{"formula": "bare m-HfO2(-111)", "case": "reaction H2 → H* + H* (dissociative adsorption), lateral cell size 1.31 nm²", "xc": "transition-state theory on RPBE//r2SCAN+rVV10", "remark": "r2SCAN+rVV10 missed its lab check on barriers", "lg(r/s⁻¹) per vacant site for reaction from the gas phase at 100 °C and 1 Torr": -9.3, "lg(r/s⁻¹) per vacant site for reaction from the gas phase at 200 °C and 1 Torr": -6.7, "lg(r/s⁻¹) per vacant site for reaction from the gas phase at 300 °C and 1 Torr": -4.9, "lg(r/s⁻¹) per vacant site for reaction from the gas phase at 400 °C and 1 Torr": -3.7}
{"formula": "amorphous In-Ga-Zn-O (In:Ga:Zn = 2:3:1)", "case": "Ga atom (bonded to 5 O; to 4 O without the defect; 2.60 Å from the defect) at interstitial H (charge +1; as a hydroxyl; nearest metals Ga at 2.6 Å, Ga at 2.6 Å, In at 2.7 Å, Zn at 2.8 Å and Ga at 2.8 Å)", "xc": "HSE06 on r2SCAN geometries", "remark": "such values missed their lab check; a learned potential made the glass; includes a lasting rearrangement of the glass", "quadrupole interaction constant C_Q of the ⁷¹Ga nucleus [MHz]": 34.6}
{"formula": "bare Ru(0001)", "case": "ordered monolayer of the phosphonic acid C7H9O3P (R-PO(OH)2 → RPO3H* + ½ H2, R = benzyl), 3.97 molecules per nm², 2 per cell", "xc": "rev-vdW-DF2", "remark": "not checked against measurements", "SAM formation energy per molecule vs the unfunctionalized surface and gas-phase precursor (negative if exothermic) [eV]": -2.46, "area-normalized reaction energy with respect to the uncoated substrate and the vapor (negative values favorable) [eV/nm²]": -9.8, "substrate workfunction (WF) before SAM deposition [eV]": 5.39}
{"formula": "α-cristobalite SiO2(101) at a hydroxyl coverage of 4.9 nm⁻² (one OH per silanol Si)", "case": "reaction O-SiH(NMe2)(OH)* + H2O → O-SiH(OH)2* + HNMe2 (co-reactant's ligand exchange; following O-H* + SiH(NMe2)3 → O-SiH(NMe2)2* + HNMe2 and then O-SiH(NMe2)2* + H2O → O-SiH(NMe2)(OH)* + HNMe2; the grafted Si is bonded to one O of the surface), lateral cell size 1.63 nm²", "xc": "HSE06-D3(BJ)//r2SCAN+rVV10 with a ωB97M-V cluster correction", "remark": "not checked against measurements; the by-product is still bonded", "reaction energy ΔE from non-interacting reactants to adsorbed products, desorption not included [eV]": -0.27, "energy of desorption of the volatile reaction product [eV]": 0.26}
{"formula": "clean (111) surface of iridium", "case": "band of the Si-H stretch of SiH2 bonded to three Ir (the lower in wavenumber of 2 such; one mode per cell) at the reacting site before the step SiH3* → SiH2* + H* (earlier: SiH4 dissociates at its bond to H), A_cell = 1.0 nm²", "xc": "r2SCAN+rVV10", "remark": "such values missed their lab check in r2SCAN+rVV10; one H had left the Si atom beforehand, which the equation doesn't show", "harmonic vibrational frequency [1/cm]": 2120, "anharmonic wavenumber estimated from a Morse potential [1/cm]": 2038, "ν̃_harm with H replaced by ²H [1/cm]": 1522}
{"formula": "Ge", "case": "substitutional Pd dopant, total spin moment of 1 μB in the +1 charge state and 0 μB in the 0 charge state", "xc": "DD-r2SCAN", "remark": "the spin is unsure", "(+/0) donor level above the valence band [eV]": 0.06, "(+/0) donor level below the conduction band [eV]": 0.65}
{"formula": "bare tetragonal SrTiO3(001), SrO-ended", "case": "ordered monolayer of the carboxylic acid C19H38O2 (R-COOH → RCOO* + H*, R = octadecyl, H* on a surface anion), 4.95 molecules per nm², 3 per cell", "xc": "r2SCAN+rVV10 on rev-vdW-DF2 geometries", "remark": "this kind of calculation missed its lab check; such changes were mostly too negative", "ΔΦ (vacuum level shift, no band bending) [eV]": 2.20}
{"formula": "the aqueous cleavage of the Si-N bond of SiF3-N(CH3)SiH3 (a cluster model of SiCN) by HF", "case": "3 further explicit waters, etchant at 1 mol/L, associative path", "xc": "ωB97M-V/SMD//B3LYP-D4", "remark": "this method missed its lab check; ωB97M-V's Si-N barriers are far below those from measured etch rates", "Gibbs energy of activation at 25 °C taken as the largest increase from the reactants or any preceding minimum [kJ/mol]": 49.4, "log10(k_Eyring/s⁻¹) per bond at 25 °C with 1 mol/L etchant": 4.1}
{"formula": "a shorted capacitor of wurtzite Al0.67Sc0.33N (0001) between IrO2-ended SrIrO3(001) electrodes", "case": "8 cation planes thick, ordered alloy with zigzag chains of the rarer cation, cubic perovskite SrIrO3 strained to fit the film, single domain, polarity named as it started, at the interface that the polarization points away from", "xc": "r2SCAN+rVV10", "remark": "not checked against measurements; the electrode is strained by up to 5.1%; the film didn't stay uniform, so its phase and any polarization are only the starting ones; an electrode reconstructed; an interface reacted; the film reconstructed here", "areal density of Sc(film)–Sr(electrode) contacts [per nm²]": 3.6, "shortest Sc(film)–Sr(electrode) distance [Å]": 3.23, "avg. contact length, film Sc to electrode Sr [Å]": 3.91}
{"formula": "a-Ga-Zn-O (Ga:Zn = 1:2) containing an Cl_i defect", "case": "site-averaged, EF at the CBM, relative to ½Cl2", "xc": "HISS", "remark": "a learned potential made the glass; not checked against measurements", "formation energy in charge state -1 [eV]": -2.14}
{"formula": "amorphous In-Ga-Zn oxide (In:Ga:Zn = 3:2:1)", "case": "O atom (bonded to 3 In and 1 Ga; 3.00 Å from the defect) at an O vacancy (charge 0; the missing O was bonded to 2 In and 1 Ga; nearest metals In at 1.5 Å, In at 1.8 Å, Ga at 2.2 Å, In at 3.6 Å and Ga at 3.7 Å)", "xc": "r2SCAN", "remark": "not checked against measurements; a learned potential made the glass; the structure isn't a minimum in HSE06; with the core hole its sign may differ", "initial-state O 1s core-level binding energy shift relative to the O average in the defect-free film [eV]": 0.64, "O 1s binding energy shift without final-state effects, relative to the same atom in the absence of the defect [eV]": 0.00}
{"formula": "amorphous InGaZnO4 capped with amorphous SiO2 (model no. 2)", "case": "Zn atom (bonded to 4 O at 1.93 to 2.12 Å; 1.9 Å from the defect's centre; 2.1 Å into the amorphous InGaZnO4 from the interface) at N on O's site with added H (charge +5; spin moment 1 μB; 0.9 Å into the amorphous InGaZnO4 from the interface) in a stack", "xc": "r2SCAN ΔSCF on HSE06 geometries", "remark": "atoms' shifts narrowly missed their lab check; one small model of the interface; the mean of any spin-split line; includes a wider rearrangement of the stack; an unsure alignment; atoms move off their sites", "Zn 2p binding energy shift with respect to the same atom without the defect [eV]": 1.49}
{"formula": "Ta", "sg": "Im-3m", "case": "interstitial Zn (Zn_i) diffusion", "xc": "optB86b-vdW on r2SCAN geometries", "remark": "the same calculation in r2SCAN missed its lab check", "height of the highest saddle point above the substitutional configuration of the diffusing atom [eV]": 3.78}
{"formula": "AlN", "case": "S replacing N, charge 0, spin 1/2, about Cs symmetry, nucleus: S with 4 Al at 2.21 to 2.31 Å, part of the defect, 2.31 Å from the atom with the most spin", "xc": "PBEsol on HSE06 geometries", "remark": "the isotropic part lacks core polarization", "A_iso(³³S) [MHz]": -0.40, "³³S anisotropic hf interaction constant b (A_parallel = a_iso + 2b) [MHz]": 0.10}
{"formula": "interfacial Zr in the Mo(110)/Ti-TiN(111) coincidence interface (Ti-terminated TiN)", "case": "1 solute per 0.98 nm², 14:13 surface unit cell match, twist angle 0.8°, TiN strain 0.2% and -2.7%", "xc": "PBEsol", "remark": "the same calculation in r2SCAN missed its lab check; an idealized interface, with no sites tried inside the TiN", "Rice-Wang strengthening energy per solute atom (positive = strengthening, negative = embrittling), solute remaining on the TiN surface [eV]": 0.97}
{"formula": "MFM capacitor at V = 0 (film: Pca21 Hf0.5Zr0.5O2 (111), both electrodes: Ru (0001))", "case": "6 cation planes thick, ordered alloy, hcp Ru strained to fit the film, single domain, polarization counted from cubic fluorite, with Ga in place of all the outermost cations and 1/2 O removed for each outermost cation at its top interface, polarized toward the top interface", "xc": "RPBE on r2SCAN+rVV10 geometries", "remark": "not checked against measurements; an interface reacted", "E⊥ in the film (normal to the film plane, negative if opposing P) [MV/cm]": 5.5}
{"formula": "second transition state in the aqueous oxidation of the Si-H bond of Si(OH)3-H by H2O2 with NH3", "case": "3 further explicit waters, etchant at 1 mol/L, its parts already together, multistep oxidation; at this point: H-O forms, Si-H breaks, O-O breaks and H transfer", "xc": "B3LYP-D4/C-PCM", "Si(central)–H(leaving) bond length [Å]": 1.608, "absolute value of the imaginary frequency [1/cm]": 642}
{"formula": "a-In-Zn-O (cation ratio In:Zn = 1:2)", "case": "O atom (neighbours Zn at 1.93 Å (which has 4 O), Zn at 2.01 Å (5 O), Zn at 2.10 Å (4 O), In at 2.14 Å (5 O); 2.03 Å from the defect) at an O vacancy (charge +2; the missing O was bonded to 2 In and 2 Zn; nearest metals In at 2.4 Å, In at 2.4 Å, Zn at 2.5 Å, Zn at 2.5 Å and Zn at 2.8 Å), 1 eV broadening applied, energy calibrant: measured ZnO peak", "xc": "r2SCAN with half a core hole", "remark": "such values missed their lab check; a learned potential made the glass; includes a lasting rearrangement of the glass", "oxygen K-edge XAS onset (0.25 Mb cross-section threshold) [eV]": 531.61, "absorption-weighted mean photon energy ⟨E⟩ at the O K edge from 528 to 548 eV [eV]": 538.37, "E_peak (O K-edge XAS, peak 1 of 2) [eV]": 533.9, "energy of the 2nd of 2 maxima in the oxygen K-edge X-ray absorption spectrum [eV]": 537.1}
{"formula": "single Si vacancy in the near-interface region of HfO2 on (001)-oriented Si", "case": "4.6 Å into the Si from interface 2, the lower (001) face of Si against HfO2, at a site bonded to 4 Si", "xc": "HSE06", "remark": "one site in one model; one charge is only metastable; this method missed its lab check; includes rebonding", "vertical CTL (+1 → 0) referenced to the Si VBM [eV]": 0.45, "Franck-Condon shift in the final state of the +1 → 0 charge transition [eV]": 0.59, "mass-weighted distortion ΔQ (+1/0) [amu^½ Å]": 15.6}
{"formula": "first transition state in the aqueous cleavage of the Si-Si bond of Si(OH)3-Si(SiH3)2GeH3 (a cluster model of SiGe) by HF", "case": "3 further explicit waters, etchant at 1 mol/L, associative path; at this point: Si-F forms", "xc": "ωB97M-V/SMD//B3LYP-D4", "Wiberg bond index of the Si–Si bond to the leaving group": 0.86, "central Si atomic charge (IAO) [e]": 1.59, "net atomic charge of the leaving Si from IAO population analysis [e]": -0.21, "Wiberg bond index (WBI) for the incipient Si–F bond": 0.20}
{"formula": "clean (111) surface of rhodium", "case": "surface Rh atom (bonded to 9 Rh, and to Co of the adsorbate; level with the adsorbate-free surface's top heavy atom) beside intact adsorbed CoCp2, coverage = 1.01/nm2", "xc": "r2SCAN on r2SCAN+rVV10 geometries", "remark": "partly dissociated, with a bond stretched by over 18%; includes a rearrangement of the slab", "ground-state q_Bader(Rh) [e]": -0.13, "Rh Bader charge (core-hole state, incl. hole charge) [e]": -0.24, "ground-state μ_spin(Rh) [Bohr magnetons]": -0.11, "local spin moment of Rh in the presence of the core hole [Bohr magnetons]": -0.04}
{"formula": "a single P adatom on Ag(100)", "xc": "r2SCAN+rVV10", "shortest interatomic distance to Ag at the equilibrium adsorption site (lowest in energy) [Å]": 2.45, "had at the global-minimum site (zero at the clean surface's outermost atom) [Å]": 1.27, "net Bader charge at the lowest-energy adsorption site [e]": -0.36, "unsigned Hirshfeld spin moment of the adatom in its ground-state adsorption site [Bohr magnetons]": 0.00}
{"formula": "AlCl₃(ads) → AlCl₂(ads) + Cl(ads) on Al₃Ti(110) (Al termination, Ti precoverage 17.9 nm⁻²)", "case": "lateral cell area: 1.4 nm²", "xc": "rev-vdW-DF2", "remark": "this method missed its lab check on clean surfaces' barriers; the surface itself rearranges; the program warned about an electronic state; an adsorbed state may be short-lived; it may split as it lands", "forward barrier Ea,fwd, referenced to the adsorbed reactant [eV]": 0.08}
{"formula": "a-In-Ga-O (cation ratio In:Ga = 1:1)", "case": "In atom (bonded to 5 O; 3.79 Å from the defect) at interstitial H (charge -1; as H on metal; nearest metals Ga at 1.5 Å, Ga at 1.7 Å, Ga at 2.9 Å, In at 3.0 Å and In at 3.3 Å)", "xc": "r2SCAN", "remark": "such values missed their lab check, which had only other elements; a learned potential made the glass; usually not the lowest form at this charge", "C_Q(¹¹⁵In) [MHz]": 160, "EFG asymmetry parameter η": 0.33}